crystal & symmetry & functional & result \\
\hline
Pd8GaAs2 & #71 & r2SCAN meta-GGA & ħω_p 4.08 eV; Fermi velocity vF (rms) 5.37 ×10⁵ m/s; product of resistivity and mean free path 17.1 ×10⁻¹⁶ Ω m²; minimum unscreened plasma frequency 3.72 eV; ħω_p (max) 4.70 eV; ρλ along the most favorable axis 13.6 ×10⁻¹⁶ Ω m² \\
Y2PdS & #63 & r2SCAN meta-GGA & ħω_p 3.63 eV; Fermi velocity vF (rms) 5.06 ×10⁵ m/s; product of resistivity and mean free path 20.5 ×10⁻¹⁶ Ω m²; minimum unscreened plasma frequency 1.71 eV; ħω_p (max) 4.30 eV; ρλ along the most favorable axis 14.8 ×10⁻¹⁶ Ω m² \\
MnPt5Si & P4/mmm & r2SCAN meta-GGA & ħω_p 5.22 eV; Fermi velocity vF (rms) 5.33 ×10⁵ m/s; product of resistivity and mean free path 11.0 ×10⁻¹⁶ Ω m²; minimum unscreened plasma frequency 4.75 eV; ħω_p (max) 5.44 eV; ρλ along the most favorable axis 10.6 ×10⁻¹⁶ Ω m² \\
AuIn5 & #12 & r2SCAN meta-GGA & ħω_p 7.13 eV; Fermi velocity vF (rms) 11.0 ×10⁵ m/s; product of resistivity and mean free path 11.1 ×10⁻¹⁶ Ω m²; minimum unscreened plasma frequency 6.36 eV; ħω_p (max) 8.27 eV; ρλ along the most favorable axis 8.79 ×10⁻¹⁶ Ω m² \\
Y3MgNi & #11 & r2SCAN meta-GGA & ħω_p 1.62 eV; Fermi velocity vF (rms) 2.08 ×10⁵ m/s; product of resistivity and mean free path 43.1 ×10⁻¹⁶ Ω m²; minimum unscreened plasma frequency 1.22 eV; ħω_p (max) 1.94 eV; ρλ along the most favorable axis 34.1 ×10⁻¹⁶ Ω m² \\
Zr2Ti2Co2In5 & #10 & r2SCAN meta-GGA & ħω_p 2.51 eV; Fermi velocity vF (rms) 3.67 ×10⁵ m/s; product of resistivity and mean free path 30.5 ×10⁻¹⁶ Ω m²; minimum unscreened plasma frequency 1.26 eV; ħω_p (max) 3.47 eV; ρλ along the most favorable axis 16.4 ×10⁻¹⁶ Ω m² \\
NpFe2Ge2 & #12 & r2SCAN meta-GGA & ħω_p 2.21 eV; Fermi velocity vF (rms) 2.46 ×10⁵ m/s; product of resistivity and mean free path 27.2 ×10⁻¹⁶ Ω m²; minimum unscreened plasma frequency 1.90 eV; ħω_p (max) 2.72 eV; ρλ along the most favorable axis 18.4 ×10⁻¹⁶ Ω m² \\
ScCuAu & I4mm & r2SCAN meta-GGA & ħω_p 4.60 eV; Fermi velocity vF (rms) 6.36 ×10⁵ m/s; product of resistivity and mean free path 15.5 ×10⁻¹⁶ Ω m²; minimum unscreened plasma frequency 4.17 eV; ħω_p (max) 4.80 eV; ρλ along the most favorable axis 14.9 ×10⁻¹⁶ Ω m² \\
Zr2Ta2Ru & #139 & r2SCAN meta-GGA & ħω_p 4.83 eV; Fermi velocity vF (rms) 4.11 ×10⁵ m/s; product of resistivity and mean free path 9.27 ×10⁻¹⁶ Ω m²; minimum unscreened plasma frequency 2.71 eV; ħω_p (max) 5.59 eV; ρλ along the most favorable axis 6.99 ×10⁻¹⁶ Ω m² \\
Cu6InGe & Pmm2 & r2SCAN meta-GGA & ħω_p 7.13 eV; Fermi velocity vF (rms) 9.50 ×10⁵ m/s; product of resistivity and mean free path 9.56 ×10⁻¹⁶ Ω m²; minimum unscreened plasma frequency 6.67 eV; ħω_p (max) 7.91 eV; ρλ along the most favorable axis 8.22 ×10⁻¹⁶ Ω m² \\
VCrC & #14 & r2SCAN meta-GGA & ħω_p 1.70 eV; Fermi velocity vF (rms) 1.64 ×10⁵ m/s; product of resistivity and mean free path 30.0 ×10⁻¹⁶ Ω m²; minimum unscreened plasma frequency 1.60 eV; ħω_p (max) 1.81 eV; ρλ along the most favorable axis 26.9 ×10⁻¹⁶ Ω m² \\
Ca2Cu4SnGe3 & #115 & r2SCAN meta-GGA & ħω_p 5.59 eV; Fermi velocity vF (rms) 7.85 ×10⁵ m/s; product of resistivity and mean free path 12.7 ×10⁻¹⁶ Ω m²; minimum unscreened plasma frequency 5.11 eV; ħω_p (max) 5.82 eV; ρλ along the most favorable axis 11.6 ×10⁻¹⁶ Ω m² \\
Hf3Pd2PtGa3 & #174 & r2SCAN meta-GGA & ħω_p 1.69 eV; Fermi velocity vF (rms) 2.18 ×10⁵ m/s; product of resistivity and mean free path 42.7 ×10⁻¹⁶ Ω m²; minimum unscreened plasma frequency 1.13 eV; ħω_p (max) 2.46 eV; ρλ along the most favorable axis 23.6 ×10⁻¹⁶ Ω m² \\
Pr3Au6Sn5 & #59 & r2SCAN meta-GGA & ħω_p 3.31 eV; Fermi velocity vF (rms) 5.21 ×10⁵ m/s; product of resistivity and mean free path 25.0 ×10⁻¹⁶ Ω m²; minimum unscreened plasma frequency 2.37 eV; ħω_p (max) 4.29 eV; ρλ along the most favorable axis 16.0 ×10⁻¹⁶ Ω m² \\
Ag3Au8Al2 & P2/m & r2SCAN meta-GGA & ħω_p 6.43 eV; Fermi velocity vF (rms) 9.72 ×10⁵ m/s; product of resistivity and mean free path 12.6 ×10⁻¹⁶ Ω m²; minimum unscreened plasma frequency 5.69 eV; ħω_p (max) 7.40 eV; ρλ along the most favorable axis 9.72 ×10⁻¹⁶ Ω m² \\
D022-scandium trialuminide & - & r2SCAN meta-GGA & ħω_p 6.20 eV; Fermi velocity vF (rms) 7.44 ×10⁵ m/s; product of resistivity and mean free path 9.67 ×10⁻¹⁶ Ω m²; minimum unscreened plasma frequency 5.82 eV; ħω_p (max) 6.89 eV; ρλ along the most favorable axis 7.75 ×10⁻¹⁶ Ω m² \\
Ba3CaPt8 & R3m & r2SCAN meta-GGA & ħω_p 3.65 eV; Fermi velocity vF (rms) 4.41 ×10⁵ m/s; product of resistivity and mean free path 17.4 ×10⁻¹⁶ Ω m²; minimum unscreened plasma frequency 3.55 eV; ħω_p (max) 3.84 eV; ρλ along the most favorable axis 15.2 ×10⁻¹⁶ Ω m² \\
Mg4MnNb3N8 & #166 & r2SCAN meta-GGA & ħω_p 3.60 eV; Fermi velocity vF (rms) 3.81 ×10⁵ m/s; product of resistivity and mean free path 15.7 ×10⁻¹⁶ Ω m²; minimum unscreened plasma frequency 2.55 eV; ħω_p (max) 4.02 eV; ρλ along the most favorable axis 12.6 ×10⁻¹⁶ Ω m² \\
Pt4AuZn10 & #166 & r2SCAN meta-GGA & ħω_p 6.55 eV; Fermi velocity vF (rms) 10.4 ×10⁵ m/s; product of resistivity and mean free path 12.7 ×10⁻¹⁶ Ω m²; minimum unscreened plasma frequency 5.29 eV; ħω_p (max) 7.09 eV; ρλ along the most favorable axis 11.1 ×10⁻¹⁶ Ω m² \\
NiAs-type chromium antimonide & - & r2SCAN meta-GGA & ħω_p 2.85 eV; Fermi velocity vF (rms) 3.67 ×10⁵ m/s; product of resistivity and mean free path 29.2 ×10⁻¹⁶ Ω m²; minimum unscreened plasma frequency 2.83 eV; ħω_p (max) 2.90 eV; ρλ along the most favorable axis 24.3 ×10⁻¹⁶ Ω m² \\
LaIr3Sn2 & #191 & r2SCAN meta-GGA & ħω_p 4.07 eV; Fermi velocity vF (rms) 5.52 ×10⁵ m/s; product of resistivity and mean free path 19.3 ×10⁻¹⁶ Ω m²; minimum unscreened plasma frequency 2.36 eV; ħω_p (max) 6.21 eV; ρλ along the most favorable axis 9.06 ×10⁻¹⁶ Ω m² \\
RbYbHfF7 & #63 & r2SCAN meta-GGA & ħω_p 0.39 eV; Fermi velocity vF (rms) 1.25 ×10⁵ m/s; product of resistivity and mean free path 748 ×10⁻¹⁶ Ω m²; minimum unscreened plasma frequency 0.39 eV; ħω_p (max) 0.41 eV; ρλ along the most favorable axis 721 ×10⁻¹⁶ Ω m² \\
CaMg5In2 & #71 & r2SCAN meta-GGA & ħω_p 4.73 eV; Fermi velocity vF (rms) 7.62 ×10⁵ m/s; product of resistivity and mean free path 18.9 ×10⁻¹⁶ Ω m²; minimum unscreened plasma frequency 3.43 eV; ħω_p (max) 6.27 eV; ρλ along the most favorable axis 13.4 ×10⁻¹⁶ Ω m² \\
Fe2Co5Ir & #139 & r2SCAN meta-GGA & ħω_p 5.11 eV; Fermi velocity vF (rms) 4.29 ×10⁵ m/s; product of resistivity and mean free path 10.2 ×10⁻¹⁶ Ω m²; minimum unscreened plasma frequency 4.88 eV; ħω_p (max) 5.22 eV; ρλ along the most favorable axis 8.89 ×10⁻¹⁶ Ω m² \\
IrSn3Ge & C2/m & r2SCAN meta-GGA & ħω_p 3.31 eV; Fermi velocity vF (rms) 5.97 ×10⁵ m/s; product of resistivity and mean free path 28.3 ×10⁻¹⁶ Ω m²; minimum unscreened plasma frequency 2.78 eV; ħω_p (max) 3.68 eV; ρλ along the most favorable axis 23.2 ×10⁻¹⁶ Ω m² \\
Cu2TiGa & #216 & r2SCAN meta-GGA & ħω_p 4.42 eV; Fermi velocity vF (rms) 4.46 ×10⁵ m/s; product of resistivity and mean free path 11.6 ×10⁻¹⁶ Ω m² \\
Li2AgSn & F-43m & r2SCAN meta-GGA & ħω_p 6.66 eV; Fermi velocity vF (rms) 10.7 ×10⁵ m/s; product of resistivity and mean free path 12.1 ×10⁻¹⁶ Ω m² \\
Sc5Ru4Rh & #123 & r2SCAN meta-GGA & ħω_p 6.27 eV; Fermi velocity vF (rms) 6.45 ×10⁵ m/s; product of resistivity and mean free path 8.80 ×10⁻¹⁶ Ω m²; minimum unscreened plasma frequency 5.66 eV; ħω_p (max) 6.56 eV; ρλ along the most favorable axis 8.00 ×10⁻¹⁶ Ω m² \\
CaIrIn6 & #123 & r2SCAN meta-GGA & ħω_p 5.07 eV; Fermi velocity vF (rms) 8.62 ×10⁵ m/s; product of resistivity and mean free path 17.1 ×10⁻¹⁶ Ω m²; minimum unscreened plasma frequency 5.02 eV; ħω_p (max) 5.09 eV; ρλ along the most favorable axis 16.3 ×10⁻¹⁶ Ω m² \\
Y2Ru3Al & #166 & r2SCAN meta-GGA & ħω_p 4.15 eV; Fermi velocity vF (rms) 4.44 ×10⁵ m/s; product of resistivity and mean free path 13.7 ×10⁻¹⁶ Ω m²; minimum unscreened plasma frequency 4.02 eV; ħω_p (max) 4.41 eV; ρλ along the most favorable axis 13.5 ×10⁻¹⁶ Ω m² \\
CaInGa & #187 & r2SCAN meta-GGA & ħω_p 1.76 eV; Fermi velocity vF (rms) 5.23 ×10⁵ m/s; product of resistivity and mean free path 87.7 ×10⁻¹⁶ Ω m²; minimum unscreened plasma frequency 1.19 eV; ħω_p (max) 1.98 eV; ρλ along the most favorable axis 70.1 ×10⁻¹⁶ Ω m² \\
Sc4Zn3Ge & #166 & r2SCAN meta-GGA & ħω_p 3.18 eV; Fermi velocity vF (rms) 3.14 ×10⁵ m/s; product of resistivity and mean free path 17.2 ×10⁻¹⁶ Ω m²; minimum unscreened plasma frequency 3.14 eV; ħω_p (max) 3.20 eV; ρλ along the most favorable axis 17.0 ×10⁻¹⁶ Ω m² \\